{"formula": "(11-20) BiCsSTe surface", "sg": "R3m, No. 160", "case": "6.5 Å thick layer", "xc": "HLE17", "E_vac − E_CBM [eV]": 4.2}
{"formula": "TaTi5C5", "sg": "P-1, No. 2", "case": "neutral missing Ti atom (site 2 of 3), 33-atom cell, μ_i = μ_i(pure element)", "xc": "hybrid DFT (HSE06)", "remark": "doubtful: it includes the strain energy of another functional's geometry", "E_f [eV]": 7.4}
{"formula": "SnHf2GeO8", "sg": "P2/m, No. 10", "case": "neutral Ge antisite on the Hf site, 24-atom cell, μ_i = μ_i(pure element)", "xc": "DFT (PBEsol)", "E_f [eV]": 5.8}
{"formula": "(110) ZnAgTe2 surface", "sg": "I-42d, No. 122", "case": "4.4 Å thick layer", "xc": "DFT (PBEsol)", "E_surf [J m-2]": 0.3}
{"formula": "ordered BeS0.5Te0.5", "sg": "I-42d, No. 122", "case": "As replacing S, 1 in every 8 substituted", "xc": "DD-RSH-CAM", "calculated max. energy gap near E_F [eV]": 1.806, "calculated occupied-unoccupied gap [eV]": 0.000, "maximum local spin moment [Bohr magnetons]": 0.268}
{"formula": "Sc4Y", "sg": "C2/m, No. 12", "xc": "vdW-DF2", "average DOS within approximately ±0.4 eV of the Fermi level [states/eV per atom]": 1.870}
{"formula": "ScSb3Se4Te2", "sg": "Pm, No. 6", "case": "free-standing 2D crystal, 1L", "xc": "HSE06+D3", "calculated E_g (direct) [eV]": 1.615}
{"formula": "ZnHgCdSe3", "sg": "P1, No. 1", "case": "neutral Cd antisite on the Hg site (site 1 of 2), 24-atom host supercell", "xc": "r2SCAN0", "calculated max. energy gap near E_F [eV]": 2.129, "calculated occupied-unoccupied gap [eV]": 2.129}
{"formula": "baddeleyite-type titanium dioxide", "xc": "DFT (PBEsol)", "lattice parameter a [Å]": 4.788, "b-axis length [Å]": 4.871, "unit-cell edge length c [Å]": 5.006, "density [g/cm^3]": 4.615, "mean NN distance [Å]": 1.917, "conventional unit cell angle β [degrees]": 100.0, "observed": "density = 4.72 g/cm³ (akaogiite)"}
{"formula": "Sn2NiCu2Ag3", "sg": "P-4m2, No. 115", "case": "Au replacing Ni, 1 in every 4 substituted", "xc": "DFT-LDA", "remark": "doubtful: it includes the strain energy of another functional's geometry", "ΔE_sub [eV]": -0.3}
{"formula": "Hf4ScN5", "sg": "R-3m, No. 166", "case": "neutral missing N atom (site 2 of 3), 30-atom cell, μ_i = μ_i(pure element)", "xc": "r2SCAN+D3(BJ)-ATM+SOC", "remark": "doubtful: it includes the strain energy of another functional's geometry", "E_f [eV]": 3.7}
{"formula": "Ni5Rh3Ag", "sg": "Fmm2, No. 42", "xc": "hybrid DFT (HSE06)", "total magnetic moment per atom [μB per atom]": 0.9}
{"formula": "TiZr5N", "sg": "Cm, No. 8", "xc": "PBEsol+DMFT", "largest lasting magnetic moment of any d shell in the paramagnetic regime [Bohr magnetons]": 0.187, "max. instantaneous d moment [Bohr magnetons]": 1.601, "quasi-particle mass in units of the bare band mass": 1.058}
{"formula": "(101) Sn3Nb4 surface", "sg": "I4/mmm, No. 139", "case": "10.6 Å thick layer", "xc": "hybrid DFT (HSE06)", "calculated E_g [eV]": 0.0}
{"formula": "CoYSi", "sg": "P4/nmm, No. 129", "case": "neutral Si antisite on the Co site, 24-atom cell, μ_i = μ_i(pure element)", "xc": "PET-OMat-S (machine-learned potential)", "E_f [eV]": 0.9}
{"formula": "Au2Nb", "sg": "P6/mmm, No. 191", "case": "Li replacing Au, 1 in every 18 substituted", "xc": "DFT (r2SCAN)", "ΔE_sub [eV]": -0.3}